First-principles data

[RPBE] 3C-SiC (F-43m, cubic), +2.4% [001] uniaxial strain, lateral dimensions fixed: energy relative to the unstrained structure = 6.958 meV per atom, tension-positive uniaxial stress = 8.883 GPa
[PBEsol] NaLaZr2O6 (Imm2), +3.6% biaxial strain in the (001) plane, other dimensions held: energy relative to the unstrained structure = 33.35 meV per atom, average in-plane stress (tensile positive) = 10.36 GPa
[Stillinger-Weber (force field)] WSeTe, freestanding sheet, under an in-plane biaxial strain of -2.4%: energy relative to the unstrained structure = 15.95 meV per atom, mean normal membrane stress (tension positive) = -3.325 N/m
[PET-OMat-S (machine-learned potential)] hexagonal AuInO2 (P6_3/mmc, hexagonal), +2.4% [11-20] uniaxial strain, lateral dimensions fixed: energy relative to the unstrained structure = 4.007 meV per atom, tension-positive uniaxial stress = 3.385 GPa
[vdW-DF-cx] SnO2 (I4/m), -1.6% uniaxial strain along [001]: energy relative to the unstrained structure = 2.974 meV per atom, tension-positive uniaxial stress = -3.742 GPa
[SevenNet-0+D3(BJ) (machine-learned potential)] hexagonal In2GaAlO6 (P-6m2, hexagonal), uniaxial [0001] strain of +2.25%: energy relative to the unstrained structure = 3.418 meV per atom, tension-positive uniaxial stress = 4.309 GPa
[PBEsol] InGaZnO4 (R3m), +2.4% biaxial strain in the (0001) plane, other dimensions held: energy relative to the unstrained structure = 14.55 meV per atom, average in-plane stress (tensile positive) = 8.192 GPa
[EAM (force field)] orthorhombic Mo2Pt3Pd (Pmm2, orthorhombic), (001)-plane biaxial strain: +2%: energy relative to the unstrained structure = 9.159 meV per atom, average in-plane stress (tensile positive) = 4.554 GPa
[PET-OMat-S (machine-learned potential)] CoPtCu (P3m1), +1.5% biaxial strain in the (0001) plane: energy relative to the unstrained structure = 6.708 meV per atom, average in-plane stress (tensile positive) = 5.258 GPa
[PBEsol] tetragonal Pb4SnSe5 (I4/mmm, tetragonal), (001)-plane biaxial strain: +1.2%: energy relative to the unstrained structure = 3.477 meV per atom, average in-plane stress (tensile positive) = 1.645 GPa
[PBEsol] Ge4Si (Imma), +1.5% biaxial strain in the (001) plane (remark: doubtful): energy relative to the unstrained structure = 3.831 meV per atom
[MACE-MPA-0 (machine-learned potential)] monoclinic GePb3C3Sn (Pm, monoclinic), (100)-plane biaxial strain: +2%: energy relative to the unstrained structure = 7.049 meV per atom, average in-plane stress (tensile positive) = 2.567 GPa
[PBEsol] orthorhombic GaAlO3 (Pmn2_1, orthorhombic), (001) biaxial strain, ε_∥ = +1%, ε_⊥ = 0: energy relative to the unstrained structure = 0.646 meV per atom, average in-plane stress (tensile positive) = 1.357 GPa
[CHGNet 0.3.0 (machine-learned potential)] orthorhombic In2GaAlAs4 (Pmm2, orthorhombic), (010)-plane biaxial strain: +3.6%: energy relative to the unstrained structure = 9.855 meV per atom, average in-plane stress (tensile positive) = 1.728 GPa
[PET-OMat-S (machine-learned potential)] rhombohedral SrTi2B2O7 (R32, rhombohedral), +3% [11-20] uniaxial strain, lateral dimensions fixed: energy relative to the unstrained structure = 5.302 meV per atom, tension-positive uniaxial stress = 3.426 GPa
[PBEsol] cubic BaZrO3, (111)-plane biaxial strain: -2%: energy relative to the unstrained structure = 11.53 meV per atom, average in-plane stress (tensile positive) = -6.436 GPa
[PET-OMat-S (machine-learned potential)] monoclinic ZrO2 (P21/c), -1.5% biaxial strain in the (010) plane: energy relative to the unstrained structure = 3.598 meV per atom, average in-plane stress (tensile positive) = -2.994 GPa
[GFN1-xTB (tight binding)] trigonal Ga5AlN6 (P3m1, trigonal), (0001) biaxial strain, ε_∥ = +2.4%, ε_⊥ = 0: energy relative to the unstrained structure = 10.39 meV per atom, average in-plane stress (tensile positive) = 5.048 GPa
[PET-OMAD-S+D3(BJ) (machine-learned potential)] orthorhombic MoW3S8 (Imm2, orthorhombic), uniaxial [001] strain of -1.2%: energy relative to the unstrained structure = 1.800 meV per atom, tension-positive uniaxial stress = -2.923 GPa
[PET-OMat-S (machine-learned potential)] cubic WO3 (Im-3, cubic), +3.6% [001]/[110] shear strain: energy relative to the unstrained structure = 4.443 meV per atom, shearing stress (τ) = 2.501 GPa
[MACE-MPA-0 (machine-learned potential)] monoclinic RuPtNi2Ge4 (Pm, monoclinic), (001)-plane biaxial strain: +2.4%: energy relative to the unstrained structure = 9.481 meV per atom, average in-plane stress (tensile positive) = 4.121 GPa
[PET-OMAD-S+D3(BJ) (machine-learned potential)] trigonal WMo3S4Se4 (P3m1, trigonal), +5.4% [11-20]/[1-100] shear strain: energy relative to the unstrained structure = 12.97 meV per atom, shearing stress (τ) = 4.447 GPa
[LDA] rhombohedral BaHfN2 (R3m, rhombohedral), (0001)-plane biaxial strain: +1.2%: energy relative to the unstrained structure = 3.445 meV per atom, average in-plane stress (tensile positive) = 2.397 GPa
[LDA] Cu4InGa3O8 (C2/m), -1.6% biaxial strain in the (001) plane: energy relative to the unstrained structure = 5.187 meV per atom, average in-plane stress (tensile positive) = -4.480 GPa
[r²SCAN] LaLuO3 (P3m1), +1% uniaxial strain along [0001]: energy relative to the unstrained structure = 0.391 meV per atom, tension-positive uniaxial stress = 1.168 GPa
[PET-MAD-S 1.6 (machine-learned potential)] ZrTi3O8 (C2/m), -1% biaxial strain in the (001) plane: energy relative to the unstrained structure = 2.201 meV per atom, average in-plane stress (tensile positive) = -3.151 GPa
[CHGNet 0.3.0+D3(BJ) (machine-learned potential)] cubic RbCdF3 (Pm-3m, cubic), (110) biaxial strain, ε_∥ = -2.25%, ε_⊥ = 0: energy relative to the unstrained structure = 6.674 meV per atom, average in-plane stress (tensile positive) = -2.998 GPa
[r²SCAN] tetragonal BaSrZr2O6 (P4/mmm, tetragonal), (001)-plane biaxial strain: +1%: energy relative to the unstrained structure = 3.038 meV per atom, average in-plane stress (tensile positive) = 3.550 GPa
[PBEsol] GeSi7 (Pm), +3% shear strain between [010] and [100]: energy relative to the unstrained structure = 2.652 meV per atom, shearing stress (τ) = 1.391 GPa
[CHGNet 0.3.0 (machine-learned potential)] cubic Cd4Se3S (P-43m, cubic), (001)-plane biaxial strain: +1%: energy relative to the unstrained structure = 0.334 meV per atom, average in-plane stress (tensile positive) = 0.224 GPa
[PET-OMat-S (machine-learned potential)] Sr2TiSnO6 (P4/m), -2.25% biaxial strain in the (110) plane, other dimensions held: energy relative to the unstrained structure = 16.79 meV per atom, average in-plane stress (tensile positive) = -9.733 GPa
[EAM (force field)] hcp Ni (P63/mmc), +3% biaxial strain in the (0001) plane: energy relative to the unstrained structure = 20.93 meV per atom, average in-plane stress (tensile positive) = 9.442 GPa